{"formula": "SiCl4 adsorbed on Si-terminated tetragonal WSi2(112) precovered with 14.5 Si per nm²", "case": "1.24 nm² cell", "xc": "rev-vdW-DF2", "remark": "an adsorbed state may be short-lived; the search may have missed a lower arrangement of the layer", "net charge of the adsorbed species by Bader analysis [e]": -0.04, "work-function difference between the surface with and without the adsorbate [eV]": -0.13, "top harmonic vibrational frequency of the adsorbed species [1/cm]": 591}
{"formula": "Cl* on Ir(111) with 4.8 pre-adsorbed AlCl* per nm²", "case": "1.03 nm² surface supercell", "xc": "rev-vdW-DF2", "net charge of the adsorbed species by Bader analysis [e]": -0.37, "work-function difference between the surface with and without the adsorbate [eV]": -0.01, "top harmonic vibrational frequency of the adsorbed species [1/cm]": 221}
{"formula": "AlH(CH3)2 adsorbed on Al-terminated RuAl(100) precovered with 1.9 chd per nm²", "case": "1.61 nm² cell, chd: 1,3-cyclohexadiene", "xc": "rev-vdW-DF2", "net charge of the adsorbed species by Bader analysis [e]": -0.33, "work-function difference between the surface with and without the adsorbate [eV]": 0.05, "top harmonic vibrational frequency of the adsorbed species [1/cm]": 2991}
{"formula": "atomic Cl on Al–Ni-terminated NiAl(110) in the presence of 7.5 preadsorbed Cl per nm²", "case": "0.94 nm² surface supercell", "xc": "rev-vdW-DF2", "net charge of the adsorbed species by Bader analysis [e]": -0.72, "work-function difference between the surface with and without the adsorbate [eV]": 0.00, "top harmonic vibrational frequency of the adsorbed species [1/cm]": 219}
{"formula": "Ru(CH3)Cp(CO)2 adsorbed on Ru(0001) precovered with 10.1 H per nm²", "case": "1.59 nm² surface supercell", "xc": "rev-vdW-DF2", "remark": "the search may have missed a lower arrangement of the layer", "net charge of the adsorbed species by Bader analysis [e]": -0.80, "work-function difference between the surface with and without the adsorbate [eV]": -0.81, "top harmonic vibrational frequency of the adsorbed species [1/cm]": 3166}
{"formula": "Si(CH₃)₂(OC(CH₃)(CHC(CH₃)(O)))* on Cu(111)", "xc": "rev-vdW-DF2", "net charge of the adsorbed species by Bader analysis [e]": -0.07, "ΔΦ (after minus before adsorption) at one adsorbate per 1.41 nm² [eV]": -0.94, "top harmonic vibrational frequency of the adsorbed species [1/cm]": 3063}
{"formula": "B atom adsorbed on the Rh(100) surface", "xc": "rev-vdW-DF2", "net charge of the adsorbed species by Bader analysis [e]": 0.17, "ΔΦ (after minus before adsorption) at one adsorbate per 1.16 nm² [eV]": 0.08, "top harmonic vibrational frequency of the adsorbed species [1/cm]": 569}
{"formula": "AlH(CH3)2 adsorbed on Al-terminated Al3Ti(110) precovered with 17.1 Al per nm²", "case": "1.4 nm² cell", "xc": "rev-vdW-DF2", "net charge of the adsorbed species by Bader analysis [e]": -0.23, "work-function difference between the surface with and without the adsorbate [eV]": 0.04, "top harmonic vibrational frequency of the adsorbed species [1/cm]": 3001}
{"formula": "SiMe3(NMe2) adsorbed on bare amorphous Al2O3", "case": "coverage 0.90 per nm², intact", "xc": "r2SCAN+rVV10", "remark": "one small patch, and a learned potential made the glass; at best metastable, as a reacted form is lower in r2SCAN+rVV10", "net charge of the adsorbed species by Bader partitioning [e]": 0.01, "ΔE_vac on adsorption [eV]": -1.37}
{"formula": "CO adsorbed on Ru/Si-terminated CsCl-type RuSi(110) precovered with 8.2 SiCl per nm²", "case": "0.97 nm² surface supercell", "xc": "rev-vdW-DF2", "remark": "the layer rearranges into a lower form than its reference; the search may have missed a lower arrangement of the layer; the layer is metastable", "net charge of the adsorbed species by Bader analysis [e]": -0.22, "work-function difference between the surface with and without the adsorbate [eV]": -0.02, "top harmonic vibrational frequency of the adsorbed species [1/cm]": 1964}
{"formula": "Zr(CH₃)I₃ on Al-terminated D0₂₃-ZrAl₃(110)", "xc": "rev-vdW-DF2", "net charge of the adsorbed species by Bader analysis [e]": -1.27, "ΔΦ (after minus before adsorption) at one adsorbate per 1.47 nm² [eV]": -0.02, "top harmonic vibrational frequency of the adsorbed species [1/cm]": 2998}
{"formula": "Al(CH₃)₂ adsorbed on Al-terminated Al₃Ta(110) precovered with 17.2 F per nm²", "case": "1.4 nm² surface supercell", "xc": "rev-vdW-DF2", "remark": "the surface itself rearranges; the layer rearranges into a lower form than its reference; may include a further rebuilding of the surface; the layer is metastable", "net charge of the adsorbed species by Bader analysis [e]": 0.94, "work-function difference between the surface with and without the adsorbate [eV]": -0.04, "top harmonic vibrational frequency of the adsorbed species [1/cm]": 3027}
{"formula": "atomic O on acac-precovered Mo(321) (1.8 acac/nm²)", "case": "1.67 nm² cell, acac: acetylacetonate", "xc": "rev-vdW-DF2", "remark": "the layer has a lower arrangement that the search missed", "net charge of the adsorbed species by Bader analysis [e]": -1.02, "work-function difference between the surface with and without the adsorbate [eV]": 0.11, "top harmonic vibrational frequency of the adsorbed species [1/cm]": 611}
{"formula": "MoF₆ adsorbed on the F-precovered (14.5 nm⁻²), Si-terminated (112) surface of tetragonal MoSi₂", "case": "1.24 nm² surface supercell", "xc": "rev-vdW-DF2", "remark": "the surface itself rearranges; the layer rearranges into a lower form than its reference; it may split as it lands; the layer has a lower arrangement that the search missed; may include a further rebuilding of the surface", "net charge of the adsorbed species by Bader analysis [e]": -0.53, "work-function difference between the surface with and without the adsorbate [eV]": -0.15, "top harmonic vibrational frequency of the adsorbed species [1/cm]": 721}
{"formula": "OH on the unhydrogenated diamond(100) (2×1) surface with symmetric C–C dimers", "case": "molecularly adsorbed at 0.99 per nm²", "xc": "r2SCAN+rVV10", "net charge of the adsorbed species by Bader partitioning [e]": -0.55, "ΔE_vac on adsorption [eV]": -0.14, "absolute net spin population of the adsorbate from Hirshfeld analysis [μB]": 0.03}
{"formula": "SiH₂I₂ adsorbed on Si-terminated TaSi₂(10-12) precovered with 6.5 I per nm²", "case": "1.53 nm² surface supercell", "xc": "rev-vdW-DF2", "remark": "the surface itself rearranges; an adsorbed state may be short-lived; it may split as it lands; the search may have missed a lower arrangement of the layer", "net charge of the adsorbed species by Bader analysis [e]": 0.01, "work-function difference between the surface with and without the adsorbate [eV]": -0.13, "top harmonic vibrational frequency of the adsorbed species [1/cm]": 2195}
{"formula": "SiH2I2 adsorbed on Ni-terminated δ-Ni2Si(100) (axes b < a < c) precovered with 5.7 CO per nm²", "case": "1.05 nm² cell", "xc": "rev-vdW-DF2", "remark": "the layer rearranges into a higher form than its reference, and a lower one may exist; it may split as it lands", "net charge of the adsorbed species by Bader analysis [e]": -0.01, "work-function difference between the surface with and without the adsorbate [eV]": -0.13, "top harmonic vibrational frequency of the adsorbed species [1/cm]": 2181}
{"formula": "acetylacetone (enol) adsorbed on α-cristobalite SiO2(101) with 4.9 Si-H per nm²", "case": "coverage 0.61 per nm², intact", "xc": "r2SCAN+rVV10", "remark": "at best metastable, as a reacted form is lower in r2SCAN+rVV10", "net charge of the adsorbed species by Bader partitioning [e]": 0.00, "ΔE_vac on adsorption [eV]": -0.29}
{"formula": "Al(CH₃)₂(ads) on (Al,Co)-terminated CoAl(110) with PF₃(ads) already present at 3.3 nm⁻²", "case": "0.91 nm² surface supercell", "xc": "rev-vdW-DF2", "remark": "an adsorbed state may be short-lived", "net charge of the adsorbed species by Bader analysis [e]": 0.67, "work-function difference between the surface with and without the adsorbate [eV]": -0.27, "top harmonic vibrational frequency of the adsorbed species [1/cm]": 3014}
{"formula": "CF2 adsorbed on bare IrO2(110)", "case": "coverage 0.83 per nm², intact", "xc": "r2SCAN+rVV10", "remark": "the thin slab distorts; at best metastable, as a reacted form is lower in r2SCAN+rVV10", "net charge of the adsorbed species by Bader partitioning [e]": 0.25, "ΔΦ_ads [eV]": 0.16}
{"formula": "CH₂OH* on Al/Cu-terminated η2-CuAl(001), Miller indices in the b < c < a setting", "xc": "rev-vdW-DF2", "net charge of the adsorbed species by Bader analysis [e]": -0.88, "ΔΦ (after minus before adsorption) at one adsorbate per 1.23 nm² [eV]": -0.10, "top harmonic vibrational frequency of the adsorbed species [1/cm]": 3265}
{"formula": "CoCp(CO)2 adsorbed on fluorinated bixbyite Y2O3(111), with 3.1 bridging F per nm²", "case": "coverage 0.52 per nm², intact", "xc": "r2SCAN+rVV10", "net charge of the adsorbed species by Bader partitioning [e]": -0.25, "ΔE_vac on adsorption [eV]": 0.22}
{"formula": "Si₂H₆* on Si-terminated Mo₃Si(110) precovered with 8.9 Si*/nm²", "case": "1.35 nm² surface supercell", "xc": "rev-vdW-DF2", "net charge of the adsorbed species by Bader analysis [e]": -0.04, "work-function difference between the surface with and without the adsorbate [eV]": -0.04, "top harmonic vibrational frequency of the adsorbed species [1/cm]": 2156}
{"formula": "CH₃C(C)CH adsorbed on the Al/Cu-terminated (101) surface of θ-CuAl₂", "xc": "rev-vdW-DF2", "net charge of the adsorbed species by Bader analysis [e]": -2.61, "ΔΦ (after minus before adsorption) at one adsorbate per 1.41 nm² [eV]": -0.27, "top harmonic vibrational frequency of the adsorbed species [1/cm]": 3021}